Calculated properties

r2SCAN+rVV10 gives the reaction Ge-Ge + CH3OH → Ge-OCH3 + H-Ge of one molecule with one Ge-Ge bond in amorphous GeSe (at one 2.6 Å bond picked as typical, with the attacked Ge bonded to 3 Se and 1 Ge, and the leaving Ge to 2 Se and 1 Ge at angles of 94° and 103° to the bond, with the molecule beside it, before it reacts) (remark: a learned potential made the glass) a Ge–Ge distance between the attacked center and the leaving atom of 2.62 Å, a Ge–O_mol distance at the attacked Ge of 3.62 Å, a distance between the O of the molecule and the transferred H of 0.97 Å and a distance between the leaving Ge and the transferred H of 4.18 Å.